DFT results

Calculations on the reaction RuO4 → RuO4* (between the inhibitors) at a full inhibitor layer of ethanethiol (bound by EtSH → C2H5S* + ½ H2; 6.3 per nm²) on clean ruthenium (0001) surface (1.57 nm² cell, gas at 10 Pa) with transition-state theory on rev-vdW-DF2//r2SCAN+rVV10 (remark: not checked against measurements; each molecule is taken to wait as the bound ion; from a constrained structure, not a true saddle; the adsorbed precursor is ionized, so this holds only at about one per cell; the inhibitors move aside, over an unknown barrier; the top may be a constrained point on the way into the layer; with estimated vibrations) yield a log10(net TOF / s⁻¹) at 150 °C, without competing reactions of -1.1, a log10(net TOF / s⁻¹) at 250 °C, without competing reactions of -0.7 and a log10(net TOF / s⁻¹) at 350 °C, without competing reactions of -0.5.
With transition-state theory on rev-vdW-DF2//r2SCAN+rVV10, we obtain for the reaction O-H* + IMe → O* and (IMe·H)* (IMe = 1,3-dimethylimidazol-2-ylidene) on a-Al<sub>2</sub>O<sub>3</sub> with an OH site density of 7.2 sites/nm² (1.11 nm² cell, gas at 10 Pa) (remark: this method missed its lab check on sticking probabilities; no saddle was found; one patch of a glass that a learned potential made; the product can fall back, so it assumes a further step that takes 1 s; the slab has a lower form) a log10(net TOF / s⁻¹) at 150 °C, without competing reactions of -1.1, a log10(net TOF / s⁻¹) at 250 °C, without competing reactions of -1.0, a log10(net TOF / s⁻¹) at 350 °C, without competing reactions of -1.4 and a log10(net TOF / s⁻¹) at 450 °C, without competing reactions of -3.0.
Calculations on the reaction O-H* + HfCl4 → O-HfCl3* + HCl at a full inhibitor layer of butanethiol (bound by BuSH + OH* → C4H9S* + H2O; 3.3 per nm²), less one molecule per cell, on a-HfO<sub>2</sub> with an OH site density of 6.7 sites/nm² (1.19 nm² cell, gas at 10 Pa) with transition-state theory on HSE06-D3(BJ)//r2SCAN+rVV10 (remark: not checked against measurements; an unconfirmed saddle; one patch of a glass that a learned potential made; the separated products may be too high; with estimated vibrations) yield a log10(net TOF / s⁻¹) at 150 °C, without competing reactions of 2.0, a log10(net TOF / s⁻¹) at 250 °C, without competing reactions of 3.9 and a log10(net TOF / s⁻¹) at 350 °C, without competing reactions of 4.1.
With transition-state theory on r2SCAN+rVV10, we obtain for the reaction HfCl4 → HfCl3* + Cl* at a full inhibitor layer of aniline (bound by aniline → C6H6N* + H*; 1.4 per nm²) on amorphous SiO<sub>2</sub> after drying, with exposed, strained Si and a free OH coverage of 1.4 per nm² (1.45 nm² cell, gas at 10 Pa) (remark: not checked against measurements; an unconfirmed saddle; one patch of a glass that a learned potential made; the product can fall back, so it assumes a further step that takes 1 s; the slab has a lower form; with estimated vibrations) a log10(net TOF / s⁻¹) at 150 °C, without competing reactions of -7.8, a log10(net TOF / s⁻¹) at 250 °C, without competing reactions of -8.3 and a log10(net TOF / s⁻¹) at 350 °C, without competing reactions of -9.0.
With transition-state theory on optB88-vdW//r2SCAN+rVV10, we obtain for the reaction O-[C3H9Si]* + Hf(NMe2)4 → O-Hf(NMe2)3* + [C3H9Si]NMe2 (Hf(NMe2)4 = tetrakis(dimethylamido)hafnium) at a full inhibitor layer of (dimethylamino)trimethylsilane (bound by SiMe3(NMe2) + H* → SiC3H9* + C2H7N; 2.0 per nm²) on β-Si<sub>3</sub>N<sub>4</sub>(0001) with 6.0 OH/nm² and 6.0 NH/nm² (1.50 nm² cell, gas at 10 Pa) (remark: not checked against measurements; from a constrained structure, not a true saddle; the slab has a lower form; with estimated vibrations) a log10(net TOF / s⁻¹) at 150 °C, without competing reactions of -23.5, a log10(net TOF / s⁻¹) at 250 °C, without competing reactions of -19.6 and a log10(net TOF / s⁻¹) at 350 °C, without competing reactions of -16.9.
With transition-state theory on optB88-vdW//r2SCAN+rVV10, we obtain for the reaction Mo(NtBu)2(NMe2)2 → Mo(NtBu)2(NMe2)* + NMe2* (Mo(NtBu)2(NMe2)2 = bis(tert-butylimido)bis(dimethylamido)molybdenum) at a full inhibitor layer of aniline (bound by aniline → C6H6N* + ½ H2; 2.0 per nm²), less one molecule per cell, on clean tungsten (110) surface (1.48 nm² cell, gas at 10 Pa) (remark: not checked against measurements; with estimated vibrations) a log10(net TOF / s⁻¹) at 150 °C, without competing reactions of 4.1, a log10(net TOF / s⁻¹) at 250 °C, without competing reactions of 4.1 and a log10(net TOF / s⁻¹) at 350 °C, without competing reactions of 3.6.
Calculations on the reaction [C5H7O2]* + Hf(NMe2)4 → NMe2* + [C5H7O2]Hf(NMe2)3* (Hf(NMe2)4 = tetrakis(dimethylamido)hafnium) at a full inhibitor layer of acetylacetone (enol) (bound by Hacac → C5H7O2* + ½ H2; 3.3 per nm²) on clean molybdenum (110) surface (1.54 nm² cell, gas at 10 Pa) with transition-state theory on optB88-vdW//r2SCAN+rVV10 (remark: not checked against measurements; a higher saddle may lie on the way; an unconfirmed saddle; the product can fall back, so it assumes a further step that takes 1 s; with estimated vibrations) yield a log10(net TOF / s⁻¹) at 150 °C, without competing reactions of -30.0, a log10(net TOF / s⁻¹) at 250 °C, without competing reactions of -26.5 and a log10(net TOF / s⁻¹) at 350 °C, without competing reactions of -25.3.
Calculations on the reaction O-H* + Ru(EtCp)(NC4H4) → O-Ru(NC4H4)* + EtCpH (Ru(EtCp)(NC4H4) = (ethylcyclopentadienyl)(pyrrolyl)ruthenium) on a-Ta<sub>2</sub>O<sub>5</sub> with an OH site density of 4.7 sites/nm² (1.27 nm² cell, gas at 10 Pa) with transition-state theory on ωB97M-V//r2SCAN+rVV10 (remark: r2SCAN+rVV10 missed its lab check on sticking probabilities; one patch of a glass that a learned potential made; the product can fall back, so it assumes a further step that takes 1 s; the slab has a lower form; with estimated vibrations) yield a log10(net TOF / s⁻¹) at 150 °C, without competing reactions of -21.2, a log10(net TOF / s⁻¹) at 250 °C, without competing reactions of -13.9, a log10(net TOF / s⁻¹) at 350 °C, without competing reactions of -8.9 and a log10(net TOF / s⁻¹) at 450 °C, without competing reactions of -6.4.
Calculations on the reaction [C5HF6O2]* + MoCl5 → Cl* + [C5HF6O2]MoCl4* at a full inhibitor layer of hexafluoroacetylacetone (enol) (bound by Hhfac → C5HO2F6* + ½ H2; 2.8 per nm²) on bare TiN(100) slab (1.78 nm² cell, gas at 10 Pa) with transition-state theory on r2SCAN+rVV10 (remark: not checked against measurements; from a constrained structure, not a true saddle; the adsorbed precursor is ionized, so this holds only at about one per cell; the final products' energy is unknown; with estimated vibrations) yield a log10(net TOF / s⁻¹) at 250 °C, without competing reactions of -25.5, a log10(net TOF / s⁻¹) at 400 °C, without competing reactions of -20.3 and a log10(net TOF / s⁻¹) at 550 °C, without competing reactions of -17.0.
With transition-state theory on rev-vdW-DF2//r2SCAN+rVV10, we obtain for the reaction Mo(cht)(CO)3 → Mo(cht)(CO)2* + CO* (Mo(cht)(CO)3 = tricarbonyl(cycloheptatriene)molybdenum) on clean copper (111) surface (0.88 nm² cell, gas at 10 Pa) (remark: this method missed its lab check on sticking probabilities; a higher saddle may lie on the way; the adsorbed molecule has a nearly broken bond; the product can fall back, so it assumes a further step that takes 1 s) a log10(net TOF / s⁻¹) at 150 °C, without competing reactions of 1.6, a log10(net TOF / s⁻¹) at 250 °C, without competing reactions of -1.5, a log10(net TOF / s⁻¹) at 350 °C, without competing reactions of -3.5 and a log10(net TOF / s⁻¹) at 450 °C, without competing reactions of -5.0.
With transition-state theory on HSE06-D3(BJ)//r2SCAN+rVV10, we obtain for the reaction Si-H* + Si2H6 → Si-SiH3* + SiH4 on (110)-oriented silicon terminated with one hydrogen per topmost surface atom (1.25 nm² cell, gas at 10 Pa) (remark: r2SCAN+rVV10 missed its lab check on sticking probabilities) a log10(net TOF / s⁻¹) at 150 °C, without competing reactions of -23.1, a log10(net TOF / s⁻¹) at 250 °C, without competing reactions of -18.5, a log10(net TOF / s⁻¹) at 350 °C, without competing reactions of -15.4 and a log10(net TOF / s⁻¹) at 450 °C, without competing reactions of -13.1.